Simulation summary

r2SCAN gives V₂CoGeSb (P6̄m2, no. 187) a current spin polarization P (maximized over direction) of 0.00 %, a maximum altermagnetic spin splitting of 0.28 eV and an average altermagnetic spin splitting of 0.025 eV.
r2SCAN gives Co₄IrGa₈ (P4/mmm, no. 123) a current spin polarization P (maximized over direction) of 17 %, a maximum altermagnetic spin splitting of 0.60 eV, an average altermagnetic spin splitting of 0.084 eV and an energy by which the lowest altermagnetic ordering is favored over its best non-AM competitor of 16.9 meV per magnetic atom.
r2SCAN gives KCuMnS₂ (I4̄m2, no. 119) a current spin polarization P (maximized over direction) of 0.00 %, a maximum altermagnetic spin splitting of 0.00 eV and an average altermagnetic spin splitting of 0.000 eV.
r2SCAN predicts that Ce₂CoSe₄ (Pc, no. 7) (remark: not an altermagnet) has a current spin polarization P (maximized over direction) of 0.00 %, a maximum altermagnetic spin splitting of 0.00 eV and an average altermagnetic spin splitting of 0.000 eV.
r2SCAN+U predicts that Mo₂O₃ (R3̄c, no. 167) (remark: not an altermagnet) has a current spin polarization P (maximized over direction) of 0.00 %, a maximum altermagnetic spin splitting of 0.00 eV and an average altermagnetic spin splitting of 0.000 eV.
r2SCAN gives Ba2MnTaO6 (P42/mmc) (remark: not an altermagnet) a current spin polarization P (maximized over direction) of 0.00 %, a maximum altermagnetic spin splitting of 0.00 eV and an average altermagnetic spin splitting of 0.000 eV.
r2SCAN predicts that Pr2MnCoC2 (P42/mcm) (remark: not an altermagnet) has a current spin polarization P (maximized over direction) of 0.00 %, a maximum altermagnetic spin splitting of 0.00 eV and an average altermagnetic spin splitting of 0.000 eV.
r2SCAN+U gives Mn(SO₄)F (C2/c, no. 15) (remark: not an altermagnet) a current spin polarization P (maximized over direction) of 0.00 %, a maximum altermagnetic spin splitting of 0.00 eV and an average altermagnetic spin splitting of 0.000 eV.
r2SCAN+U gives AlTi₂O₄ (Fd3̄m, no. 227) (remark: not an altermagnet) a current spin polarization P (maximized over direction) of 0.00 %, a maximum altermagnetic spin splitting of 0.00 eV and an average altermagnetic spin splitting of 0.000 eV.
r2SCAN predicts that LiMnMoO₄F (C2/c, no. 15) (remark: not an altermagnet) has a current spin polarization P (maximized over direction) of 0.00 %, a maximum altermagnetic spin splitting of 0.00 eV and an average altermagnetic spin splitting of 0.000 eV.
r2SCAN gives Cu₄O₃ (I4₁/amd, no. 141) a current spin polarization P (maximized over direction) of 0.00 %, a maximum altermagnetic spin splitting of 0.00 eV, an average altermagnetic spin splitting of 0.000 eV and an energy by which the lowest altermagnetic ordering is favored over its best non-AM competitor of -8.8 meV per magnetic atom.
r2SCAN+U gives NiTeO4 (P21/c) a current spin polarization P (maximized over direction) of 0.00 %, a maximum altermagnetic spin splitting of 0.00 eV, an average altermagnetic spin splitting of 0.000 eV and an energy by which the lowest altermagnetic ordering is favored over its best non-AM competitor of -4.9 meV per magnetic atom.
r2SCAN+U+rVV10 predicts that MoBr₂F (C2/c, no. 15) (remark: not an altermagnet) has a current spin polarization P (maximized over direction) of 0.00 %, a maximum altermagnetic spin splitting of 0.00 eV and an average altermagnetic spin splitting of 0.000 eV.
r2SCAN predicts that BiRu₂O₆ (P3̄1m, no. 162) (remark: not an altermagnet) has a current spin polarization P (maximized over direction) of 0.00 %, a maximum altermagnetic spin splitting of 0.00 eV and an average altermagnetic spin splitting of 0.000 eV.
r2SCAN+U gives TiTcO₄ (P2/c, no. 13) (remark: not an altermagnet) a current spin polarization P (maximized over direction) of 0.00 %, a maximum altermagnetic spin splitting of 0.00 eV and an average altermagnetic spin splitting of 0.000 eV.
r2SCAN gives Co5Ga8 (P4/mmm) (remark: not an altermagnet, but too close in energy to one to be ranked) a current spin polarization P (maximized over direction) of 0.00 %, a maximum altermagnetic spin splitting of 0.00 eV and an average altermagnetic spin splitting of 0.000 eV.
r2SCAN predicts that YCo4Al8 (I4/mmm) (remark: not an altermagnet) has a current spin polarization P (maximized over direction) of 0.00 %, a maximum altermagnetic spin splitting of 0.00 eV and an average altermagnetic spin splitting of 0.000 eV.
r2SCAN predicts that FeGaGe (Fddd, no. 70) (remark: not an altermagnet) has a current spin polarization P (maximized over direction) of 0.00 %, a maximum altermagnetic spin splitting of 0.00 eV and an average altermagnetic spin splitting of 0.000 eV.
r2SCAN gives Mn₂ZnSb₂ (Amm2, no. 38) (remark: not an altermagnet) a current spin polarization P (maximized over direction) of 0.00 %, a maximum altermagnetic spin splitting of 0.00 eV and an average altermagnetic spin splitting of 0.000 eV.
r2SCAN+U gives CrTiO₃ (R3c, no. 161) (remark: not an altermagnet) a current spin polarization P (maximized over direction) of 0.00 %, a maximum altermagnetic spin splitting of 0.00 eV and an average altermagnetic spin splitting of 0.000 eV.
r2SCAN gives PrCoH (I4₁/amd, no. 141) (remark: not an altermagnet) a current spin polarization P (maximized over direction) of 0.00 %, a maximum altermagnetic spin splitting of 0.00 eV and an average altermagnetic spin splitting of 0.000 eV.
r2SCAN+U gives FeMoO₄ (P1̄, no. 2) (remark: not an altermagnet) a current spin polarization P (maximized over direction) of 0.00 %, a maximum altermagnetic spin splitting of 0.00 eV and an average altermagnetic spin splitting of 0.000 eV.
r2SCAN predicts that FeO₂ (I4̄2d, no. 122) has a current spin polarization P (maximized over direction) of 0.00 %, a maximum altermagnetic spin splitting of 0.10 eV and an energy by which the lowest altermagnetic ordering is favored over its best non-AM competitor of 92.8 meV per magnetic atom.
r2SCAN gives Na₂RuF₆ (P4₂/mnm, no. 136) a current spin polarization P (maximized over direction) of 0.00 %, a maximum altermagnetic spin splitting of 0.00 eV, an average altermagnetic spin splitting of 0.000 eV and an energy by which the lowest altermagnetic ordering is favored over its best non-AM competitor of -0.3 meV per magnetic atom.
r2SCAN gives Mn₂Co₂Al₄B (P4/mmm, no. 123) (remark: not an altermagnet) a current spin polarization P (maximized over direction) of 0.00 %, a maximum altermagnetic spin splitting of 0.00 eV and an average altermagnetic spin splitting of 0.000 eV.
r2SCAN+U gives CaMnSiO₅ (C2/c, no. 15) a current spin polarization P (maximized over direction) of 0.00 %, a maximum altermagnetic spin splitting of 0.00 eV, an average altermagnetic spin splitting of 0.000 eV and an energy by which the lowest altermagnetic ordering is favored over its best non-AM competitor of -4.0 meV per magnetic atom.
r2SCAN+U predicts that FeAlVO₅ (C2/c, no. 15) (remark: not an altermagnet) has a current spin polarization P (maximized over direction) of 0.00 %, a maximum altermagnetic spin splitting of 0.00 eV and an average altermagnetic spin splitting of 0.000 eV.
r2SCAN+U predicts that LaLuV2O6 (P21) (remark: not an altermagnet) has a current spin polarization P (maximized over direction) of 0.00 %, a maximum altermagnetic spin splitting of 0.00 eV and an average altermagnetic spin splitting of 0.000 eV.
r2SCAN+U predicts that Ni₂V₂O₇ (P2₁/c, no. 14) has a current spin polarization P (maximized over direction) of 0.00 %, a maximum altermagnetic spin splitting of 0.00 eV, an average altermagnetic spin splitting of 0.000 eV and an energy by which the lowest altermagnetic ordering is favored over its best non-AM competitor of -0.8 meV per magnetic atom.
r2SCAN gives CaTm₃Mn₄C₄ (P4̄m2, no. 115) a current spin polarization P (maximized over direction) of 50 %, a maximum altermagnetic spin splitting of 1.81 eV, an average altermagnetic spin splitting of 0.691 eV and an energy by which the lowest altermagnetic ordering is favored over its best non-AM competitor of 39.7 meV per magnetic atom.